Computed values

Formula & Space group & System & Theory & Result \\
\hline
ZrAsTe & P4/nmm & (001) surface & r2SCAN+rVV10 & work function 4.56 eV \\
tetragonal LaTa2Ge2 & I4/mmm, No. 139 & - & r2SCAN+rVV10 & elongation of the equilibrium shape 1; flatness of the equilibrium shape 1.242; share of the equilibrium shape on its main form of face 43 %; mean surface energy of the equilibrium shape 1.95 J/m²; formation energy of a 5 nm particle -0.293 eV per atom; sphericity of the equilibrium shape 0.95 \\